Calculated properties

At the DFT-r2SCAN level, S substituting for N (site 3 of 7) in V2W6CN7 in P3m1 (4.76% S) shows a DOS near EF (about ±0.4 eV) of 0.416 states/eV per atom.
At the r²SCAN+D3(BJ)-ATM level, the (100) surface of Ca2ZrO4 in Pbam (14.2 Å film) shows an electron affinity of 2.89 eV.
According to MACE-MPA-0 (machine-learned potential), MgLa2 in Cmcm has an E_form of -0.07 eV atom⁻¹.
At the DFT-r2SCAN level, an Al-on-Ge substitution (site 4 of 5) in ordered Ge0.9375Si0.0625 in #42 (1 in every 30 substituted) shows a substitution energy of 0.26 eV.
According to DFT-HSE06, a Sn-on-Al substitution (site 2 of 3) in La2Au3AgAl4 in #21 (1 in every 12 substituted) has a substitution energy of 0.32 eV.
According to HISS, HfVS2Se2 in #6 has a magnetic moment of 0.20 μB per atom.
At the GW (G₀W₀@PBEsol) level, the (11-20) MgCdSeTe surface in #160 (4.4 Å thick film) shows a theoretical minimum direct band gap of 4.442 eV.
At the DFT-r2SCAN level, Y4N2Br3Cl3 in #8 shows an average bond length from Cl to its 3 closest atoms of 2.790 angstrom and an average bond length from Br to its 3 closest atoms of 2.944 angstrom.
According to DFT-HSE06, the neutral Cr vacancy (site 1 of 2) in Cr2MoVO6 in #146 (vs. pure elements, 40 atoms/cell) (remark: doubtful: it includes the strain energy of another functional's geometry) has a formation enthalpy of 3.14 eV.
At the r²SCAN+D3(BJ) level, a sheet of Sn2GeS2Se4 shows a hole effective mass (harmonic mean over directions) of 0.409 mₑ.
At the r²SCAN-L level, Sc2ZnVO6 in #1 shows a max. atomic spin moment ms of 0.928 Bohr magnetons.
At the DFT-PBEsol level, the (10-11) SrCa8Bi6 surface in #148 (14.8 Å thick film) shows an electron affinity of 2.94 eV.
At the DFT-PBEsol level, Ag7Au2 in #12 shows an E_form of -0.02 eV atom⁻¹.
According to evGW0@r²SCAN, a neutral P-on-In antisite (site 2 of 2) in In2Al2PAs3 in P3m1 (32-atom cell) has a theoretical widest band gap in the vicinity of the Fermi level of 0.328 eV and a theoretical energy separation between the highest filled and lowest empty states of 0.328 eV.
According to DFT (LDA), the (10-10) YNi2Ge surface in #194 (7.0 Å thick film) has a workfunction of 3.59 eV.
At the DFT-r2SCAN level, the (100) surface of Co3Ag2Al in C2/m (4.1 Å film) shows a magnetic moment of 0.93 μB per atom.